Calculated properties

At the HSE06 on r2SCAN geometries level, a Ga atom (bonded to 4 O; to 5 O without the defect; 2.31 Å from the defect) at an O vacancy holding one H (charge -1; as H on metal; the missing O was bonded to 1 In, 1 Ga and 1 Zn; nearest metals Zn at 1.6 Å, In at 2.0 Å, Ga at 2.5 Å, Zn at 3.1 Å and Zn at 3.5 Å) in a-InGaZnO4 (cooling rate 270 K/ps) (remark: such values missed their lab check; a learned potential made the glass; it may ionize in a larger cell; metals trap two of the electrons, and in HSE06 such forms are almost never as stable as charge +1; includes a lasting rearrangement of the glass) shows a ⁷¹Ga quadrupole coupling constant (C_Q) of 26.7 MHz.